Calculated properties

At the rev-vdW-DF2 level, Br/C54-TiSi$_2$(111) (Si-terminated, 17.6 preadsorbed Si/nm²) (surface cell area 1.36 nm²) (remark: the surface itself rearranges; the layer rearranges into a lower form than its reference; the layer has a lower arrangement that the search missed; the search may have missed a lower arrangement of the layer) shows a shortest bond from adsorbate Br to surface Si of 2.27 Å.